DFT results

compound  space group  theory  result
ytterbium aluminum selenide (YbAl2Se4)  No. 66  r2SCAN+rVV10  magnetic moment 0.00 μB per atom
NiCo5GeSi  No. 59  r2SCAN  shear modulus 84 GPa; Young's modulus 223 GPa
scandium zirconium sulfide (Sc4Zr9S24)  No. 12  r2SCAN  bulk modulus 36 GPa
Nb3Tl2HS6  No. 193  r2SCAN  bulk modulus 54 GPa
Li3Y5Te8  R-3m  r2SCAN+rVV10  computed band gap 0.00 eV
RuLa3SbSiO2Cl  No. 129  r2SCAN+rVV10  volume 20.9 Å³ per atom
NaTi5O4  P-3m1  r2SCAN+rVV10  bulk modulus 177 GPa
cesium thallium bismuth selenide (Cs2TlBiSe3)  No. 2  r2SCAN+rVV10  mean surface energy of the equilibrium shape 0.23 J/m²; share of the equilibrium shape on its main form of face 14 %; flatness of the equilibrium shape 1.26; elongation of the equilibrium shape 1.04; sphericity of the equilibrium shape 0.93; formation energy of a 5 nm particle -0.800 eV per atom
lithium praseodymium germanide (Li2Pr2Ge3)  No. 63  r2SCAN  shear modulus 50 GPa; Young's modulus 119 GPa
Cu2GeTe3  Imm2  r2SCAN  magnetic moment 0.00 μB per atom
CuGe3SbTe  No. 156  r2SCAN+rVV10  computed band gap 0.00 eV
Al2Pt2Ir3Zr2RbAs2  No. 164  r2SCAN  formation energy -0.94 eV per atom